formula & space group & case & method & result \\
\hline
Sc4Bi3Te & Cmmm & - & DFT (r2SCAN) & adhesion energy per unit area on MgO(001) from r2SCAN DFT 0.37 J m-2; wetting ratio on MgO(001) (r2SCAN) 0.38 \\
CoNi & Pmma & partner: MgO(001) & DFT (r2SCAN) & adhesion energy per unit area on MgO(001) from r2SCAN DFT 1.71 J m-2; wetting ratio on MgO(001) (r2SCAN) 0.32 \\
W$_{2}$Be intermetallic & I4/mcm, no. 140 & partner: MgO(001) & DFT (r2SCAN) & adhesion energy per unit area on MgO(001) from r2SCAN DFT 1.41 J m-2 \\
Ta$_{2}$Fe intermetallic & I4/mcm, no. 140 & partner: MgO(001) & DFT (r2SCAN) & adhesion energy per unit area on MgO(001) from r2SCAN DFT 1.54 J m-2; wetting ratio on MgO(001) (r2SCAN) 0.27 \\